- S atom adsorbed on bare RuAl(110), surface coverage 1.00 /nm²: RPBE shortest bond from adsorbate S to surface Ru 2.30 Å
- hexagonal nickel palladium phosphide (NiPdP) (P-62m), at the r2SCAN equilibrium geometry: PBEsol + Boltzmann transport with a constant relaxation time (remark: the same calculation in r2SCAN missed its lab check on Hall coefficients for a constant mean free path; a component's sign depends on the scattering that is assumed) ordinary low-field Hall coefficient RH for B ∥ a at 295 K (negative for electrons) 1.92 ×10⁻¹⁰ m³/C, 295 K low-field ordinary Hall coefficient (B along c, electrons negative, holes positive) -0.372 ×10⁻¹⁰ m³/C, 295 K ordinary Hall coeff. (low field, avg. over directions, − for electrons, + for holes) 1.16 ×10⁻¹⁰ m³/C
- the reaction Hf(NH3)* → Hf(NH2)* + H* on Hf/N-terminated HfN(100): harmonic transition-state theory on rev-vdW-DF2 (remark: this method missed its lab check on barriers; the program warned about an electronic state; the barrier may be too low, as DFT didn't follow the whole path) log10 of the forward rate constant in s⁻¹ at 200 °C 10.4, log10 of the forward rate constant in s⁻¹ at 300 °C 10.7, log10 of the forward rate constant in s⁻¹ at 400 °C 11.0, log10(k_rev/s⁻¹) at 300 °C, per site at unit coverages -1.8
- gaseous IrF3(OH), name: trifluoro(hydroxo)iridium: r2SCAN-D4//ωB97X-D3(BJ) (remark: not checked against measurements) electron affinity (vertical) 3.04 eV, adiabatic electron affinity Eea 3.39 eV, VDE of the anion 3.69 eV